We ran r2SCAN on a (111)-oriented NaCl-type tin arsenide surface (As termination above Sn) and found that its workfunction is 4.75 eV. When a (111)-oriented Cu$_2$HgGeTe$_2$S$_2$ surface [No. 42] (Te termination above Cu) is calculated with r2SCAN, the workfunction is 5.32 eV. When a (0001)-oriented CaAuSb surface [No. 194] (half a layer of Ca termination above AuSb) is calculated with r2SCAN, the workfunction is 1.84 eV. When a (100)-oriented MoCoB surface [No. 62] (Mo termination above Mo) is calculated with r2SCAN, the workfunction is 4.49 eV. When a (0001)-oriented AgIrSbO$_6$ surface [No. 163] (3 O termination above IrSb) is calculated with r2SCAN, the workfunction is 7.92 eV. When a (0001)-oriented SrCu$_4$As$_2$ surface [No. 166] (half a layer of Sr termination above As) is calculated with r2SCAN, the workfunction is 2.39 eV. When a (100)-oriented YHfRh$_2$ surface [No. 123] (2 Rh termination above YHf) is calculated with r2SCAN, the workfunction is 4.00 eV. We ran r2SCAN on a (100)-oriented zirconium dodecaboride surface [No. 225] (ZrB$_4$ termination above 4 B) and found that its workfunction is 3.91 eV. We ran r2SCAN on a (001)-oriented SrPtAuSn$_2$ surface [No. 129] (Pt termination above 2 Sn) and found that its workfunction is 4.83 eV. We ran r2SCAN on a (100)-oriented Ru$_2$AlSn surface [No. 225] (half a layer of AlSn termination above 2 Ru) and found that its workfunction is 4.41 eV. When a (001)-oriented PrOsPO surface [No. 129] (P termination above 2 Os) is calculated with r2SCAN, the workfunction is 5.25 eV. When a (100)-oriented MnIr$_2$ surface [No. 8] (Ir termination above Mn) is calculated with r2SCAN, the workfunction is 4.77 eV. We ran r2SCAN+rVV10 on the (10-14) surface of In3Te4 [R-3m] (ending in half a plane of In over Te) and found that its workfunction is 4.65 eV. We ran r2SCAN on a (100)-oriented Heusler Co$_2$VSn surface (half a layer of Co termination above VSn) and found that its workfunction is 4.28 eV. When a (10-11)-oriented Ti$_2$CN surface [No. 166] (Ti termination above C) is calculated with r2SCAN, the workfunction is 3.20 eV. We ran r2SCAN on the (100) surface of SrSc4O6 [Cmcm] (ending in SrSc4O6 over SrSc4O6) and found that its workfunction is 2.61 eV.